Calculated properties

Within HSE06 on r2SCAN geometries, 4H-SiC (P63mc) with Se on 1.56% of the Si sites (7.6×10²⁰ cm⁻³) (periodic array of neutral dopants, site beside 4 C (quasi-cubic), at the undoped r2SCAN lattice, site symmetry 3m, no spin-orbit coupling) (remark: not checked against measurements; another form is close in energy, and other methods may prefer it) is found to have a shift of the valence band maximum on doping, referenced to the host atomic cores of -0.027 eV, a fraction of spectral weight preserved at the valence band edge of 99 %, a Se-projected weight of the valence-band edge of 0.3 %, a CBM shift upon doping, with host-core alignment of -0.114 eV, a conduction-band-edge spectral weight after doping of 78 % and a Se character at the bottom of the conduction band of 9.3 %.
Si_Ge–As_Ge in rutile germanium dioxide (P4₂/mnm) (charge 0, spin 1/2, about C2v symmetry, nucleus: Si with 6 O at 1.78 to 1.86 Å, part of the defect, 2.86 Å from the atom with the most spin) was studied in HSE (remark: this charge is never the stable one; the isotropic part lacks core polarization), where its smallest-magnitude principal value of the ²⁹Si hyperfine tensor equals -17.3 MHz, its intermediate-magnitude principal value of the ²⁹Si hyperfine tensor equals -17.8 MHz and its largest-magnitude principal value of the ²⁹Si hyperfine tensor equals -18.3 MHz.